Crystal & System & Functional & Remark & ⁶⁷Zn NQCC (C_Q) [MHz] \\
\hline
InGaZnO$_{4}$ (amorphous) & Zn atom (bonded to 4 O; 3.44 Å from the defect) at interstitial H (charge -1; as a hydroxyl; nearest metals Ga at 2.2 Å, Zn at 2.4 Å, Ga at 2.4 Å, In at 2.9 Å and Ga at 3.0 Å) & LAK on r2SCAN geometries & such values missed their lab check; a learned potential made the glass; metals trap two of the electrons, and in HSE06 such forms are almost never as stable as charge +1; includes a lasting rearrangement of the glass & -19.2 \\